Calculations on NpCl₅ (I4/m) with r2SCAN+rVV10 yield a total magnetic moment per atom of 0.00 Bohr magnetons per atom.
With r2SCAN+rVV10, we obtain for HgPuI₃ (P1̄) a total magnetic moment per atom of 0.00 Bohr magnetons per atom.
With r2SCAN+rVV10, we obtain for K3Np2PuTe6 (C2/m) a total magnetic moment per atom of 1.08 Bohr magnetons per atom.
Calculations on VCoPt (Cmcm) with r2SCAN meta-GGA yield a total magnetic moment per atom of 0.00 Bohr magnetons per atom.